Task: estimate the r2SCAN result for Pb substituting for Si (4-fold site) in La2TiRh4Si3 [C222] (1 in 9).
Answer: substitutional energy 1.4 eV

Task: estimate the vdW-DF3-opt1 result for a tin substitutional on aluminum (Sn_{Al}) (10-fold site) in AlLa [No. 63] (1 out of 16) (remark: doubtful: it includes the strain energy of another functional's geometry).
Answer: substitutional energy -0.5 eV

Task: estimate the r2SCAN+SOC result for Nb substituting for Zr in Sc3ZrSn2N2 [P3m1] (1 in 4) (remark: doubtful: it includes the strain energy of another functional's geometry).
Answer: substitutional energy 1.1 eV

Q: What does PBEsol give for a silver substitutional on hafnium (Ag_{Hf}) in Hf2Si [No. 140] (1 out of 16)?
A: The substitutional energy is 2.3 eV.

Task: estimate the PBEsol result for a titanium substitutional on hafnium (Ti_{Hf}) in MoZr2HfN4 [No. 156] (1 out of 4).
Answer: substitutional energy 0.0 eV

Q: What does TM give for a gold substitutional on cobalt (Au_{Co}) in AgNiCo2 [No. 139] (1 out of 18) (remark: doubtful: it includes the strain energy of another functional's geometry)?
A: The substitutional energy is 0.0 eV.

Task: estimate the PET-OMat-S (machine-learned potential) result for a bismuth substitutional on tantalum (Bi_{Ta}) in MAX-phase GaTa2C (1 out of 16).
Answer: substitutional energy 5.3 eV

Q: What does MS1 give for an iodine substitutional on tellurium (I_{Te}) (next to 2 Bi, 3 In and 1 Sb) in BiIn2SbTe4 [No. 10] (1 out of 16) (remark: doubtful: it includes the strain energy of another functional's geometry)?
A: The substitutional energy is 0.4 eV.

Task: estimate the PBEsol result for a copper substitutional on chromium (Cu_{Cr}) in AlCr6P [No. 200] (1 out of 24).
Answer: substitutional energy 1.7 eV

Q: What does PBEsol give for a boron substitutional on nitrogen (B_{N}) (site 1 of 2) in Hf2YN3 [No. 12] (1 out of 15) (remark: doubtful)?
A: The substitutional energy is 2.8 eV.

Q: What does LDA give for a silicon substitutional on indium (Si_{In}) in InZr2N [No. 194] (1 out of 8) (remark: doubtful: it includes the strain energy of another functional's geometry)?
A: The substitutional energy is 0.2 eV.

Q: What does HSE06 give for an iron substitutional on nickel (Fe_{Ni}) (4-fold site) in ZnNi3Ca2Si4 [No. 21] (1 out of 9) (remark: doubtful)?
A: The substitutional energy is 0.6 eV.

Q: What does r2SCAN give for a palladium substitutional on silver (Pd_{Ag}) in Al7Ag [No. 225] (1 out of 4)?
A: The substitutional energy is -1.8 eV.

Task: estimate the r2SCAN result for a lead substitutional on silicon (Pb_{Si}) in Ru2La2GeSi [No. 99] (1 out of 4).
Answer: substitutional energy 1.5 eV

Q: What does r2SCAN give for Sn substituting for Mg (next to 3 Ga, 2 Mg and 3 Zn) in Mg10Zn3Ga3 [P-62m] (1 in 20) (remark: doubtful)?
A: The substitutional energy is 0.5 eV.

Q: What does PBEsol give for a molybdenum substitutional on titanium (Mo_{Ti}) in L12 Al3Ti [No. 221] (1 out of 8) (remark: doubtful)?
A: The substitutional energy is 1.2 eV.

Task: estimate the PET-OMat-S (machine-learned potential) result for a copper substitutional on nickel (Cu_{Ni}) (next to 1 Pd and 6 Te) in Ni2PdCoTe6 [No. 146] (1 out of 6).
Answer: substitutional energy 0.5 eV

Q: What does r2SCAN+SOC give for Br substituting for Se (site 2 of 2) in Y5SbSe4 [C2/m] (1 in 20) (remark: doubtful: it includes the strain energy of another functional's geometry)?
A: The substitutional energy is 1.8 eV.

Task: estimate the SevenNet-0 (machine-learned potential) result for a carbon substitutional on nitrogen (C_{N}) in InIrCa2N [No. 123] (1 out of 6).
Answer: substitutional energy 0.9 eV

Q: What does BEEF-vdW give for a copper substitutional on magnesium (Cu_{Mg}) (site 3 of 3) in AlPt3Mg2 [No. 65] (1 out of 12)?
A: The substitutional energy is 0.9 eV.

Task: estimate the r2SCAN result for a bismuth substitutional on molybdenum (Bi_{Mo}) in WC-type MoC (1 out of 18).
Answer: substitutional energy 7.7 eV

Task: estimate the SevenNet-0 (machine-learned potential) result for an oxygen substitutional on nitrogen (O_{N}) in AuMg3N [No. 221] (1 out of 8).
Answer: substitutional energy -1.8 eV

Q: What does MS-PBEl give for Ag substituting for Rh in MgRh2NiC [P4/mmm] (1 in 12) (remark: doubtful: it includes the strain energy of another functional's geometry)?
A: The substitutional energy is 1.8 eV.

Task: estimate the HSE06 result for an arsenic substitutional on germanium (As_{Ge}) (9-fold site) in Co2NiGe2 [No. 51] (1 out of 12) (remark: doubtful: it includes the strain energy of another functional's geometry).
Answer: substitutional energy 0.2 eV